HSE06 gives TiCrCsF6 (C2) a calculated least direct gap of 2.97 eV.
HSE06 predicts that Mn2CdBr6 (P-31m) has a calculated least direct gap of 4.05 eV.